crystal, symmetry, case, theory, remark, result
In5/Pt(111), -, "adsorption only, no surface reaction", r2SCAN+rVV10, "this method missed its lab check; a larger cell may hold a lower, longer shape; the program warned about an electronic state; the heaped form may be barely stable, or a saddle", energy of the heaped or upright form less the flat-lying form 1.39 eV
N on O's site near the interface of Al2O3 on Al0.25Ga0.75N(0001), -, "1.1 Å into the amorphous Al2O3 from interface 2, the N face, (000-1), of Al0.25Ga0.75N against Al2O3, at a site bonded to 3 Al", HISS, one site in one model; shallow levels aren't counted, stable charge with the Fermi level at the VBM of Al0.25Ga0.75N 1 e; stable charge with the Fermi level at the CBM of Al0.25Ga0.75N -1 e
the reaction CH3N(CH)CH* → CH3NCH* + CH* on Al/Ru-terminated RuAl(110), -, -, harmonic transition-state theory on r2SCAN+rVV10//rev-vdW-DF2, the same calculation in rev-vdW-DF2 missed its lab check on barriers; the slab's lower magnetic state isn't used, "log10 of the forward rate constant in s⁻¹ (200 °C) 8.0; log10 of the forward rate constant in s⁻¹ (300 °C) 8.9; log10 of the forward rate constant in s⁻¹ (400 °C) 9.5; log10 of the backward rate constant in s⁻¹ (300 °C, per site at unit coverages) -3.0"
α-quartz SiO2, P3221, "Zr on Si's site next to interstitial O, in its lowest form at each charge", HSE06, the supercell may bias an open shell's anisotropy; depends on the cell's size; it may have changed its form; not checked against measurements, transition level above the valence band top at +2% biaxial strain in the (001) plane (-1/-2) 3.899 eV